the Ruddlesden-Popper phase Sr<sub>4</sub>Ti<sub>3</sub>O<sub>10</sub> with 2 Ca substituted for Sr in a cell of 2 formula units (lowest arrangement found, stress-free, space group Pc, the ideal Ruddlesden-Popper cell's axes a ≤ b) was studied in LDA (remark: not checked against measurements; the Ruddlesden-Popper cell can't hold tilts that may lower it; the cell is polar, so this may be a frozen ferroelectric's response; includes local shifts around the defects), where its ionic polarisation using formal charges equals 7.7 μC/cm2. Sc-doped BaTiO<sub>3</sub> perovskite with 1 Sc on Ti sites and 1 interstitial hydrogen per 8 f.u. (lowest-energy configuration found, zero stress, space group P1, pseudocubic axes with a ≤ b ≤ c) was studied in r²SCAN+rVV10 (remark: not checked against measurements; the cell is polar, so this may be a frozen ferroelectric's response; includes local shifts around the defects), where its ionic polarisation using formal charges equals 17.1 μC/cm2. Within LDA, Be-substituted rocksalt MgO (4 Be_Mg per 16-f.u. cell) (single special quasirandom structure, (111) film coherently strained to TiN, SG P1, pseudocubic a ≤ b ≤ c) (remark: not checked against measurements; for one orientation of the dopants; the film keeps a shear from its dopants' order; includes local shifts around the defects) is found to have an ionic polarisation using formal charges of 51.7 μC/cm2. Within GGA-PBEsol, SrZrO<sub>3</sub> perovskite (2 Nd_Sr + 1 Sr vacancy per 8 f.u.) (lowest-energy configuration found, zero stress, space group Pm, pseudocubic axes with a ≤ b ≤ c) (remark: not checked against measurements; the cell is polar, so this may be a frozen ferroelectric's response; includes local shifts around the defects) is found to have an ionic polarisation using formal charges of 10.7 μC/cm2. Within LDA, a perovskite cell of 8 BaTiO<sub>3</sub> units with co-substitution of 2 Ba by Ca and 2 Ti by Zr (one fully relaxed SQS supercell, Cm symmetry, a<sub>pc</sub> ≤ b<sub>pc</sub> ≤ c<sub>pc</sub>) (remark: not checked against measurements; the cell is polar, so this may be a frozen ferroelectric's response; includes local shifts around the defects) is found to have an ionic polarisation using formal charges of 29.4 μC/cm2. Within GGA-PBEsol, a perovskite cell of 8 BaTiO<sub>3</sub> units with co-substitution of 1 Ti by Sc and 1 O by F (zero-stress geometry with Cm symmetry, lowest-energy atomic arrangement found, axes chosen so that a<sub>pc</sub> ≤ b<sub>pc</sub> ≤ c<sub>pc</sub>) (remark: not checked against measurements; the cell is polar, so this may be a frozen ferroelectric's response; includes local shifts around the defects) is found to have an ionic polarisation using formal charges of 21.3 μC/cm2. anatase TiO2 with 1 In for Ti and 1 F for O in 16 formula units (lowest arrangement found, stress-free, space group Pmm2, the ideal anatase cell's axes a ≤ b) was studied in r²SCAN+rVV10 (remark: not checked against measurements; the cell is polar, so this may be a frozen ferroelectric's response; includes local shifts around the defects), where its ionic polarisation using formal charges equals 1.8 μC/cm2.